Q: What does RPBE ΔSCF on r²SCAN+rVV10 geometries give for an O atom (bonded to H and C, and to Cu of the surface) of intact adsorbed EtOH on bare Cu(111) (coverage 1.14 per nm²)?
A: The O 1s XPS peak position on a Fermi-referenced binding-energy scale calibrated with one measured line is 533.06 eV.

Q: What does HSE06 ΔSCF on r²SCAN+rVV10 geometries give for a surface O atom (bonded to Hf, and to Hf of the adsorbate; 0.1 Å above the adsorbate-free surface's top heavy atom) beside the adsorbed product of the step O-H* + O-HfCl3* → (O)2HfCl2* + HCl (earlier: HfCl4 binds at O-H and loses Cl as HCl) on (-111)-oriented monoclinic HfO₂ after surface hydroxylation (2.3 × 10¹⁴ terminal and 2.3 × 10¹⁴ bridging OH groups/cm²) (coverage 0.76 per nm²) (remark: its lab check passed, but had no case like this; the product may have lower forms)?
A: The O 1s core ionization energy (relative to the vacuum level of the surface with no adsorbate, calibrated using one experimental peak) is 535.09 eV and the EB(O 1s) − EB(substrate O 1s) is -0.11 eV.

Q: What does HSE06 ΔSCF on r²SCAN+rVV10 geometries give for a surface O atom (bonded to Si, and to B of the adsorbate; 0.5 Å below the adsorbate-free surface's top heavy atom; one of 3 alike) beside the adsorbed product of the step O-H* + (O)2BCl* → (O)3B* + HCl (earlier: BCl3 binds at O-H and loses Cl as HCl, then the grafted group loses Cl as HCl to another O-H) on amorphous SiO2 with 4.1 OH per nm² (coverage 0.69 per nm²) (remark: its lab check passed, but had no case like this; one small patch, and a learned potential made the glass; the surface is metastable, as it has a lower form; the product may have lower forms)?
A: The O 1s core ionization energy (relative to the vacuum level of the surface with no adsorbate, calibrated using one experimental peak) is 538.25 eV and the EB(O 1s) − EB(substrate O 1s) is 0.08 eV.

Task: estimate the PBEsol ΔSCF on r²SCAN+rVV10 geometries result for an O atom (bonded to 2 Si and Co of the surface) of reacted O3 (split into 2 × O (on Si) and O (on Co and Si)) on uncovered (111) face of CoSi₂ with a terminal silicon–cobalt–silicon trilayer (coverage 0.91 per nm²) (remark: its lab check passed, but had no case like this; other products may be lower).
Answer: O 1s XPS peak position on a Fermi-referenced binding-energy scale calibrated with one measured line 531.52 eV

Q: What does PBEsol ΔSCF on r²SCAN+rVV10 geometries give for a surface O atom (bonded to H and Al, and to Al of the adsorbate; donating 2 H bonds to O; 0.2 Å above the adsorbate-free surface's top heavy atom) beside the adsorbed product of the step O-H* + O-AlMe2* → (O)2AlMe* + CH4 (earlier: AlMe3 monomer binds at O-H and loses Me as CH4) on hydroxyl-covered (0001) face of alpha-Al₂O₃ bearing 15.3 bridged OH groups per square nanometre (coverage 0.73 per nm²) (remark: its lab check passed, but had no case like this; the product may have lower forms)?
A: The O 1s core ionization energy (relative to the vacuum level of the surface with no adsorbate, calibrated using one experimental peak) is 536.25 eV and the EB(O 1s) − EB(substrate O 1s) is 1.91 eV.

Q: What does HSE06 ΔSCF on r²SCAN+rVV10 geometries give for a surface O atom (bonded to 3 Zn, and to Hf of the adsorbate; 1.1 Å below the adsorbate-free surface's top heavy atom; one of 2 alike) beside the adsorbed product of the step Hf(NMe2)3* → Hf(NMe2)2* + NMe2* (earlier: Hf(NMe2)4 dissociates at its bond to NMe2) on ZnO(10-10) (wurtzite, clean surface) (coverage 0.75 per nm²) (remark: its lab check passed, but had no case like this; the product may have lower forms)?
A: The O 1s core ionization energy (relative to the vacuum level of the surface with no adsorbate, calibrated using one experimental peak) is 535.47 eV and the EB(O 1s) − EB(substrate O 1s) is 0.10 eV.

Q: What does PBEsol ΔSCF on r²SCAN+rVV10 geometries give for an O atom (bonded to C, and to Zn of the surface) of intact adsorbed CO2 on bare amorphous InGaZnO4 (coverage 0.86 per nm²) (remark: its lab check passed, but had no case like this; one small patch, and a learned potential made the glass; a bond of the surface opens)?
A: The O 1s core ionization energy (relative to the vacuum level of the surface with no adsorbate, calibrated using one experimental peak) is 537.90 eV and the EB(O 1s) − EB(substrate O 1s) is 1.81 eV.

Task: estimate the r²SCAN ΔSCF on r²SCAN+rVV10 geometries result for an O atom (in C6H15O3Si; bonded to C and Si, and to Ir of the surface) of reacted Si(OEt)4 (split into C6H15O3Si (on Ir and O) and C2H5O (on Ir)) on (2×2) phase of fcc-site O on Ir(111) at 1/4 ML coverage (coverage 0.98 per nm²) (remark: its lab check passed, but had no case like this; other products may be lower).
Answer: O 1s XPS peak position on a Fermi-referenced binding-energy scale calibrated with one measured line 531.84 eV

Task: estimate the r²SCAN ΔSCF on HSE06 geometries result for the mean line of the regular O atoms inside the amorphous SiO2 in a stack of SiO₂ on polar-face GaN (remark: one small model of the interface).
Answer: O 1s CEBE relative to Ev of GaN, calibrated using a single measured line 530.25 eV

Q: What does RPBE ΔSCF on r²SCAN+rVV10 geometries give for an O atom (bonded to Ru, and to Ru of the surface; one of 2 alike) of intact adsorbed RuO4 on Ru(0001) surface with a monolayer of hydrogen adsorbed at fcc hollow sites (coverage 0.99 per nm²) (remark: its lab check passed, but had no case like this; at best metastable, as a reacted form is lower)?
A: The O 1s XPS peak position on a Fermi-referenced binding-energy scale calibrated with one measured line is 529.51 eV.

Q: What does LAK ΔSCF on r²SCAN geometries give for an O atom (bonded to 1 Al at 1.77 Å and 1 W at 1.89 Å with an angle of 150°; 2.3 Å into the amorphous Al2O3 from the electrode's outer plane) in a stack of amorphous Al2O3 between W(110) electrodes (remark: atoms' shifts narrowly missed their lab check; one small model of the interface; the stack has a lower, rebuilt form; the oxide's binding energies are probably too high)?
A: The Fermi-level-referenced O 1s binding energy (calibrated with one measured line) is 530.64 eV.

Task: estimate the PBEsol ΔSCF on r²SCAN+rVV10 geometries result for an O atom (in C5H8O2; bonded to H and C; accepting an H bond from N, donating an H bond to O) of reacted acetylacetone (enol) (inserted into a surface Si-Si bond) on NH₂/H-terminated Si(100)-(2×1) (one of each per dimer, all NH₂ on the same side of the dimer row) (coverage 0.85 per nm²) (remark: other products may be lower).
Answer: O 1s core ionization energy (relative to the vacuum level of the surface with no adsorbate, calibrated using one experimental peak) 537.18 eV